Calculated properties

compound; symmetry; case; functional; remark; result
diamond cubic Si; Fd-3m; (Zn_Si + Bi_Si) complex, charge 0, spin 1/2, about Cs symmetry, nucleus: Si with 3 Si at 2.33 to 2.35 Å and 1 Bi at 2.63 Å, 6.25 Å from the atom with the most spin; HSE06; probably depends on the cell's size; "spin density integrated over the atom's Voronoi cell 0.026 electrons; p-orbital spin population in the atom's PAW sphere 0.011 electrons"
4H-SiC; P63mc; (Mg_Si + Mg_Si) complex, 4H polytype, charge 0, spin 2, on the hexagonal site of Si and the quasi-cubic site of Si, about C1 symmetry, nucleus: Si with 4 C at 1.82 to 1.89 Å, 1.82 Å from the atom with the most spin; PBEsol on HSE06 geometries; "a state with opposed spins is lower; the ground state is unsure"; spin density integrated over the atom's Voronoi cell 0.021 electrons
m-HfO2; -; (Ta_Hf + C_O) complex, charge 0, spin 1/2, on the O site with 4 Hf at a mean 2.20 Å, about C1 symmetry, nucleus: Hf with 6 O at 2.03 to 2.29 Å and 1 C at 2.25 Å, 2.25 Å from the atom with the most spin; DD-PBE0 on HSE06 geometries; this charge is never the stable one; spin density integrated over the atom's Voronoi cell 0.024 electrons
zinc-blende GaAs; -; point defect Ti_Ga, charge -1, spin 1, about Td symmetry, nucleus: Ti with 4 As at 2.54 Å, part of the defect and with the most spin; PBEsol on HSE06 geometries; -; spin density integrated over the atom's Voronoi cell 1.484 electrons
ZrHfO4; Pc; (W_Hf + La_Hf) complex, polar orthorhombic phase, Hf and Zr in alternate (001) planes, charge -1, spin 1, about C1 symmetry, nucleus: Hf with 7 O at 2.04 to 2.24 Å, 3.48 Å from the atom with the most spin; HSE06; -; "spin density integrated over the atom's Voronoi cell 0.004 electrons; atomic d spin population ρd (PAW sphere) 0.002 electrons"
beta-Si3N4; -; (Ti_Si + P_Si) complex, charge -2, spin 1/2, about C1 symmetry, nucleus: Si with 4 N at 1.67 to 1.75 Å, 3.1 Å from the atom with the most spin; DD-PBE0 on HSE06 geometries; -; spin density integrated over the atom's Voronoi cell 0.004 electrons
zinc-blende GaP; -; point defect Pt_Ga, charge +1, spin 1, about Cs symmetry, nucleus: Ga with 4 P at 2.35 to 2.38 Å, 3.9 Å from the atom with the most spin; PBEsol on HSE06 geometries; the ground state is unsure; spin density integrated over the atom's Voronoi cell 0.027 electrons
wurtzite AlN; -; (Si_Al + Mg_Al) complex, charge +1, spin 1/2, about C1 symmetry, nucleus: Si with 4 N at 1.74 to 1.79 Å, part of the defect, 3.78 Å from the atom with the most spin; r2SCAN on HSE06 geometries; -; spin density integrated over the atom's Voronoi cell 0.000 electrons
baddeleyite (ZrO2); -; (Sc_Zr + Nb_Zr) complex, charge +1, spin 1/2, about C1 symmetry, nucleus: Sc with 7 O at 2.12 to 2.31 Å, part of the defect, 2.2 Å from the atom with the most spin; r2SCAN on HSE06 geometries; a lower, rearranged state exists; spin density integrated over the atom's Voronoi cell -0.009 electrons
cubic InP; F-43m; point defect Si_P, charge 0, spin 1/2, about Cs symmetry, nucleus: In with 3 P at 2.54 to 2.56 Å and 1 Si at 2.65 Å, 2.65 Å from the atom with the most spin; HSE06; sensitive to the k-mesh; "spin density integrated over the atom's Voronoi cell 0.090 electrons; s-projected spin magnetization within the atom's PAW sphere 0.004 electrons; p-orbital spin population in the atom's PAW sphere 0.101 electrons; atomic d spin population ρd (PAW sphere) 0.019 electrons"
hexagonal La2O3; P-3m1; Sc on La's site, charge -1, spin 1/2, about Cs symmetry, nucleus: La with 7 O at 2.33 to 2.77 Å, 6.73 Å from the atom with the most spin, mean of 2 alike; PBEsol on HSE06 geometries; the cell is far too small for this state; spin density integrated over the atom's Voronoi cell 0.007 electrons
alpha-quartz SiO2; P3221; S on O's site next to interstitial H, charge 0, spin 1/2, about C1 symmetry, nucleus: Si with 3 O at 1.60 to 1.61 Å and 1 S at 2.09 Å, 2.64 Å from the atom with the most spin; r2SCAN on HSE06 geometries; this charge is never the stable one; spin density integrated over the atom's Voronoi cell 0.002 electrons
zinc-blende SiGe; F-43m; (V_Si + Sn_Ge) complex, an ordered alloy, charge -1, spin 1/2, about Cs symmetry, nucleus: Si with 4 Ge at 2.39 to 2.40 Å, 7.14 Å from the atom with the most spin, mean of 2 alike; PBEsol on HSE06 geometries; sensitive to the k-mesh; spin density integrated over the atom's Voronoi cell 0.012 electrons